Calculated properties

Ta2NbMo2S10 (space group P1), N substituting for S (site 5 of 10), 1 in 20 by rev-vdW-DF2 => average DOS within approximately ±0.4 eV of the Fermi level 0.355 states/eV per atom
IrCo6Ni5 (space group Cmmm), Ru substituting for Co (next to 4 Co, 2 Ir and 6 Ni), 1 in 18 by PBEsol => average DOS within approximately ±0.4 eV of the Fermi level 1.271 states/eV per atom, spin polarization near the Fermi level -43.76 %, net spin magnetic moment per cell 39.15 μB, largest single-site spin moment (m_max) 1.738 μB
W2Ru2Cu3Ni (space group #69) by r²SCAN => average DOS within approximately ±0.4 eV of the Fermi level 0.697 states/eV per atom, Voigt–Reuss–Hill shear modulus 69.15 GPa, E_VRH 190.1 GPa, enthalpy of mixing ΔH_mix from the P4/mmm end members WRuNi2 and WRuCu2 8.250 meV per atom, isotropic Poisson ratio (VRH) 0.374, longitudinal acoustic velocity (polycrystalline average) 5.131 km/s
PtTe (space group #166), Cl_Te defect, 1-in-14 replacement by HSE06+D3(BJ) => average DOS within approximately ±0.4 eV of the Fermi level 0.340 states/eV per atom
IrSn2 (space group #225), Ge_Sn defect, 3.12% Ge substitution by r²SCAN (remark: doubtful) => average DOS within approximately ±0.4 eV of the Fermi level 0.440 states/eV per atom
Sc6Sb5Se (space group #12), V_Sb^{0} defect (site 1 of 3), simulation box of 36 atoms by PBEsol => average DOS within approximately ±0.4 eV of the Fermi level 0.381 states/eV per atom
Ti5Sn3O (space group #193), Sn_Ti^{0} defect (8-fold site), simulation box of 36 atoms by LDA => average DOS within approximately ±0.4 eV of the Fermi level 0.728 states/eV per atom
NiAs-type ScTe, Cd_Sc defect, 1-in-24 replacement by OFR2 => average DOS within approximately ±0.4 eV of the Fermi level 0.759 states/eV per atom
AlB2 (space group #191) by r²SCAN => average DOS within approximately ±0.4 eV of the Fermi level 0.128 states/eV per atom
PtGaSi (space group #129) by AM05 => average DOS within approximately ±0.4 eV of the Fermi level 0.323 states/eV per atom
Ti3WAl2C2 (space group #156), Mo_Ti defect (site 2 of 3), 1-in-12 replacement by HSE03+SOC => average DOS within approximately ±0.4 eV of the Fermi level 0.354 states/eV per atom
MgScSe2 (space group #164), S_Se defect (next to 3 Mg and 3 Sc), 1-in-18 replacement by r²SCAN => average DOS within approximately ±0.4 eV of the Fermi level 0.338 states/eV per atom
VGe2 (space group #69) by MS2 => average DOS within approximately ±0.4 eV of the Fermi level 0.469 states/eV per atom
Sr2CaPt7Si2 (space group #12) by PBEsol => average DOS within approximately ±0.4 eV of the Fermi level 0.354 states/eV per atom
TiPt6Ga (space group #123) by HSEsol => average DOS within approximately ±0.4 eV of the Fermi level 0.394 states/eV per atom
RuIr3O8 (space group #148), Ru_Ir^{0} defect, simulation box of 24 atoms by vdW-DF2 => average DOS within approximately ±0.4 eV of the Fermi level 0.603 states/eV per atom
MgSc3N (space group #1), S_N defect (site 2 of 2), 1-in-6 replacement by LDA => average DOS within approximately ±0.4 eV of the Fermi level 0.977 states/eV per atom
Ge3BiGaTe6 (space group #8), V_Te^{0} defect (site 5 of 6), simulation box of 33 atoms by rVV10 => average DOS within approximately ±0.4 eV of the Fermi level 0.358 states/eV per atom
Y3ScIn4 (space group #123), V_In^{0} defect (8-fold site), simulation box of 32 atoms by r²SCAN => average DOS within approximately ±0.4 eV of the Fermi level 0.622 states/eV per atom
ZrNb2Si2C5 (space group P3m1), Sn substituting for C (next to 4 Nb), 1 in 20 by PBEsol => average DOS within approximately ±0.4 eV of the Fermi level 0.268 states/eV per atom
LiMn3S4F2 (space group #164) by mBEEF => average DOS within approximately ±0.4 eV of the Fermi level 0.253 states/eV per atom, spin polarization near the Fermi level 90.02 %, largest single-site spin moment (m_max) 4.368 μB
Ge7Si4C (space group Cm), neutral Si vacancy (site 3 of 4), 36-atom cell by PBEsol => average DOS within approximately ±0.4 eV of the Fermi level 0.181 states/eV per atom
LaSn2Sb (space group P4/mmm) by HISS => average DOS within approximately ±0.4 eV of the Fermi level 0.474 states/eV per atom
TaN (space group #189), Cl_N defect, 1-in-18 replacement by M06-SX => average DOS within approximately ±0.4 eV of the Fermi level 0.135 states/eV per atom